Calculated properties

Compound; Space group; Case; Theory; Remark; Highest phonon wavenumber at q = 0 (without LO–TO splitting) [cm⁻¹]
Sc2Cd; Cmcm; on the lattice of Sc2Zn; hybrid DFT (HSE06); without LO-TO splitting; 269
Sr₅Se₄Te; Immm; fixed Ba₅Se₄Te cell; DFT (r2SCAN); without LO-TO splitting; 149
Hf₃TiRh₂; P4mm; biaxially strained by -2.25% in the (001) plane, cell otherwise fixed; DFT (r2SCAN); without LO-TO splitting; 287
WPtCd; P4/nmm; biaxially strained by +3% in the (001) plane, cell otherwise fixed; DFT (r2SCAN); without LO-TO splitting; 198
antiperovskite Ni₃InN; -; -; DFT (r2SCAN); without LO-TO splitting; 530
Li₂AgZn; P4/mmm; at 6 gigapascals; PET-OMat-S (machine-learned potential); without LO-TO splitting; 422
costibite cobalt sulfoantimonide; -; -; PET-OMat-S (machine-learned potential); without LO-TO splitting; 332
PtAu₃; P4/mmm; -; DFT (r2SCAN); without LO-TO splitting; 157
Ca₂Tl₃Al; Cm; -; MACE-MPA-0 (machine-learned potential); without LO-TO splitting; 215
LiTlBr2; Cmcm; -; hybrid DFT (HSE06); without LO-TO splitting; 330
InB₃N₃As; P3m1; -; DFT (r2SCAN); without LO-TO splitting; 1467
L10 manganese aluminum; -; -; DFT-LDA; without LO-TO splitting; 353
CaScLi2Ga2; P-3m1; on the lattice of CaScCu2Ga2; MACE-MPA-0 (machine-learned potential); without LO-TO splitting; 420
CaYCuAl; F4̄3m; -; hybrid DFT (HSE06); without LO-TO splitting; 242
BaZrAs2O8; P-3; -; DFT (PBEsol); without LO-TO splitting; 944
manganese aluminium boride MAB phase; Cmmm; -2% axial strain in the [100] direction; PET-OMat-S (machine-learned potential); without LO-TO splitting; 920
PbSiCSn; R3m; -; DFT (r2SCAN); without LO-TO splitting; 811
Ta₃NbAs₄O₄; P1; -; DFT (r2SCAN); without LO-TO splitting; 648
Ti₄TaC₄; I4/m; -; DFT (r2SCAN); without LO-TO splitting; 678
Mn₄CP; I422; fixed Mn₄BC cell; DFT (PBEsol); without LO-TO splitting; 621
K₂YBiS₄; P2/m; -; DFT-LDA; without LO-TO splitting; 269
BeZnS₂; Pmc2₁; -; DFT (PBEsol); without LO-TO splitting; 582
half-Heusler MgPtSb; F4̄3m; -; HSE12; without LO-TO splitting; 243
magnesium metastannate; Pnma; -; MACE-MPA-0 (machine-learned potential); without LO-TO splitting; 687